{"formula": "an O vacancy near the interface of amorphous Al2O3 on bixbyite In2O3(001)", "case": "0.0 Å into the bixbyite In2O3 from interface 1, at a site bonded to 1 Al + 2 In", "xc": "DFT-r2SCAN", "remark": "one site in one model; one charge is only metastable; not converged with the cell's size; the same calculation in HSE06 missed its lab check", "ε(+2/+1) − E_VBM of bixbyite In2O3 [eV]": 1.76}
{"formula": "monoclinic ZrO2", "sg": "P21/c", "case": "Fe on Zr's site, charge 0, spin 2, about C1 symmetry, nucleus: Fe with 6 O at 1.82 to 2.31 Å, part of the defect and with the most spin", "xc": "DD-PBE0 on HSE06 geometries", "remark": "transition-metal guests' couplings missed their lab check; the ground state is unsure; the orbital term is left out, and may be large", "isotropic component of the ⁵⁷Fe A tensor [MHz]": -15.2, "anisotropic ⁵⁷Fe hyperfine coupling constant b (A∥ = a + 2b) [MHz]": 3.08}
{"formula": "the aqueous equilibrium [La(H2O)9]³⁺ + C2H4O7P2⁴⁻ ⇌ [La(C2H4O7P2)(H2O)5]⁻ + 4 H2O", "case": "ligand, in any protonation state: 1-hydroxyethane-1,1-diphosphonate", "xc": "ωB97M-V/SMD//B3LYP-D4 with no outer waters", "remark": "this method missed its lab check; the method's mean absolute error on like measurements is 8.1 log units", "log10 of the stability constant at 25 °C": 26.9, "ΔG°_rxn(25 °C) [kJ mol⁻¹]": -153.5}
{"formula": "gas-phase dissociative electron attachment e⁻ + InH(NMe3) → In(NMe3)⁻ + H", "xc": "PBE0-D3(BJ)//ωB97X-D3(BJ)", "remark": "not checked against measurements", "thermochemical onset at 0 K [eV]": 2.34}
{"formula": "AlN(10-10), with one NH2 on each top Al and one H on each top N", "case": "Al atom (in CH3AlCl; bonded to C and Cl, and to 2 N of the surface) of the adsorbed product of the step N-H* + AlMe2Cl → N-AlMeCl* + CH4, coverage 1.08 per nm²", "xc": "r2SCAN ΔSCF on r2SCAN+rVV10 geometries", "remark": "its lab check passed, but had no case like this; the product may have lower forms", "ΔEB(Al 2p3/2) relative to the substrate line [eV]": 0.59, "Al 2p3/2 core-level shift excluding final-state screening, relative to the same line of the substrate [eV]": 0.26, "Al 2p3/2 XPS shift due to final-state effects, measured from the substrate's own peak [eV]": 0.33}
{"formula": "interstitial O in amorphous In2O3", "case": "at a site where it rests at charge 0 as a peroxide ion, with O bonded to In at 2.16 Å, In at 2.22 Å, and O bonded to In at 2.11 Å, In at 2.33 Å, In at 2.53 Å", "xc": "HISS", "remark": "a learned potential made the glass; not checked against measurements, and a related check on crystals missed; a single hole may be bound too weakly; one site in one model", "effective Hubbard correlation energy U of the defect [eV]": -1.08}
{"formula": "CO2* on CO-precovered Rh(111), 6.0 CO nm⁻²", "case": "1.01 nm² cell", "xc": "optB88-vdW//rev-vdW-DF2", "remark": "the same calculation in rev-vdW-DF2 missed its lab check on clean surfaces", "energy of adsorption (negative = exothermic) [eV]": -0.39, "adsorption energy relative to that on the clean surface (positive = destabilized) [eV]": -0.16}
{"formula": "bare Au(111)", "case": "ordered monolayer of the thiol C7H8S (R-SH → RS* + ½ H2, R = benzyl), 4.58 molecules per nm², 2 per cell", "xc": "r2SCAN+rVV10 on rev-vdW-DF2 geometries", "remark": "not checked against measurements; without the metal adatoms that real thiolates bind; without the herringbone reconstruction", "monolayer formation energy per molecule from the uncoated substrate and the vapor (negative values favorable) [eV]": -1.10}
{"formula": "reaction 5 RhF6(g) + 13 SiH3CH3(g) → Rh5Si3(s) + 10 SiF3CH3(g) + 39/2 H2(g) + 3 CH3(g)", "xc": "r2SCAN+rVV10//rev-vdW-DF2", "remark": "this method missed its lab check, putting depositions too far uphill", "ZPE-uncorrected reaction energy (electronic energies only) [eV]": -80.78, "Gibbs free energy of reaction at 200 °C and 1 bar partial pressure of each gas [eV]": -89.32, "Gibbs free energy of reaction at 300 °C and 1 bar partial pressure of each gas [eV]": -90.93, "Gibbs free energy of reaction at 400 °C and 1 bar partial pressure of each gas [eV]": -92.57}
{"formula": "anatase TiO2", "sg": "I41/amd", "case": "Cu on Ti's site, charge -2, spin 1/2, about C2v symmetry, nucleus: O with 2 Ti at 1.86 to 1.93 Å and 1 Cu at 1.96 Å, 1.96 Å from the atom with the most spin, mean of 2 alike", "xc": "r2SCAN on HSE06 geometries", "¹⁷O nuclear quadrupole coupling e²Qq/h [MHz]": -2.24, "net unpaired spin inside the atomic Voronoi polyhedron [electrons]": 0.061}
{"formula": "chd adsorbed on Ru(10-11)", "case": "chd: 1,3-cyclohexadiene", "xc": "rev-vdW-DF2", "remark": "some starts fell apart, so it may be short-lived", "closest C(ads)–Ru(surf) contact [angstrom]": 2.16, "closest H(ads)–Ru(surf) contact [angstrom]": 1.91, "length of the longest C-C bond within the adsorbed species [angstrom]": 1.53, "r_max(C–H), adsorbate-internal bonds [angstrom]": 1.16}
{"formula": "α-cristobalite SiO2(101) slab terminated with chlorine at 4.9 atoms/nm²", "case": "reaction Cl* + BuSH → SBu* + HCl (BuSH = butanethiol), 1.63 nm² cell", "xc": "ωB97M-V//r2SCAN+rVV10", "remark": "not checked against measurements", "final-state energy with products adsorbed, relative to reactants at infinite separation [eV]": -0.06, "ΔE_rxn (separated reactants → separated products) [eV]": 0.21, "ΔE_des (gaseous product) [eV]": 0.27}
{"formula": "tetragonal Ta2Si", "sg": "I4/mcm", "xc": "rev-vdW-DF2", "ΔHf(298 K), harmonic approximation [eV atom⁻¹]": -0.519}
{"formula": "O vacancy in a-InGaZnO4 (quench rate 270 K/ps)", "case": "Fermi level at the conduction band minimum, against ½O2", "xc": "DFT-HSE06", "remark": "a learned potential made the glass; not checked against measurements", "standard deviation over samples of the lowest formation energy plus long-range migration barrier, charge +2 [eV]": 0.19}
{"formula": "amorphous In-Ga-Zn oxide (In:Ga:Zn = 4:1:1)", "case": "Ga atom (bonded to 4 O at 1.80 to 1.91 Å), defect-free, quenched sample 1", "xc": "LAK on r2SCAN geometries", "remark": "such values missed their lab check; a learned potential made the glass", "nuclear quadrupole coupling constant C_Q of ⁷¹Ga [MHz]": 24.4}
{"formula": "the gas-phase reaction TeHF → TeH + F", "xc": "r2SCAN-D4//PBE0-D3(BJ)", "remark": "spin-orbit coupling is treated only roughly", "enthalpy of bond dissociation at 298 K [kJ mol⁻¹]": 331.4}